First-principles data

Ag2 S3 Si1 (P21/c, #14)
functional: evGW0 from r2SCAN
minimum vertical QP gap in eigenvalue-only self-consistent GW with fixed W (evGW0): 3.00 eV

scandium gallium tantalum oxide Sc15GaTa16O64 (C2, #5)
functional: r2SCAN
magnetic moment per atom: 0.00 μB per atom

PbMgO3 (R-3)
functional: r2SCAN
V/N: 12.2 Å³ per atom

Cd1 O40 Si8 Zn15 (P1, #1)
functional: r2SCAN
magnetic moment per atom: 0.00 μB per atom

ordered Hf0.2Zr0.8C (I4/mmm, #139)
functional: r2SCAN
shear modulus G: 176 GPa
modulus of elasticity: 423 GPa

ordered Mg0.25Cd0.75Se (P-43m, #215), neutral Se monovacancy (VSe), Se-rich regime
functional: r2SCAN+rVV10
formation energy E_f: 3.15 eV

Fe5B3 (I4/mcm), double counting: fixed, kelvin: 600
functional: r2SCAN+DMFT at 600 K with a fixed double counting
smaller of the magnetic-ion shares of the valence and conduction band edge states in DMFT, taken as 0 when no gap exists or a wide band sets it: 0.00 %

rubidium barium tantalum oxide RbBa2Ta3O10 (P4/mmm, #123)
functional: r2SCAN+rVV10
V/N: 15.2 Å³ per atom